First-principles data

vapor-phase ligand metathesis of NiCl$_{2}$ with SiH(CH$_{3}$)$_{3}$ giving NiHCl and SiCl(CH$_{3}$)$_{3}$ by transition-state theory with Eckart tunneling on r2SCAN-D4//ωB97X-D3(BJ) (remark: not checked against measurements) -> log10(k$_{∞}$/cm³ molecule⁻¹ s⁻¹) at 100 °C -17.3, log10(k$_{∞}$/cm³ molecule⁻¹ s⁻¹) at 200 °C -16.5, log10(k$_{∞}$/cm³ molecule⁻¹ s⁻¹) at 300 °C -16.0, log10(k$_{∞}$/cm³ molecule⁻¹ s⁻¹) at 400 °C -15.6
o-hafnia in Pca2$_{1}$, no. 29, Y-H pair ($\mathrm{Y_{Hf}}$–$\mathrm{H_{i}}$), charge -1, spin 1/2, about C1 symmetry, nucleus: O with 4 Hf at 2.10 to 2.27 Å and 1 H at 2.29 Å, 2.29 Å from the atom with the most spin by hybrid DFT (HSE06) (remark: this charge is never the stable one; the electron may be partly the host's own) -> ¹⁷O isotropic hyperfine coupling constant -25.2 MHz, anisotropic ¹⁷O hyperfine coupling constant b (A∥ = a + 2b) -6.00 MHz, quadrupolar coupling constant χ of oxygen-17 -1.34 MHz, asymmetry of the EFG tensor 0.42, spin density integrated over the atom's Voronoi cell 0.037 electrons, s-orbital spin population in the atom's PAW sphere 0.003 electrons